| crystal | space group | system | method | full-matrix-element hole mobility [cm²/Vs] |
|---|---|---|---|---|
| Cu2 Hf1 Te4 Zn1 | P-42m | carriers: holes | full matrix elements in PBEsol, on HSE06's bands | 270 |
| InAlAs2 | R3m | carriers: holes | full matrix elements in PBEsol, on HSE06's bands | 430 |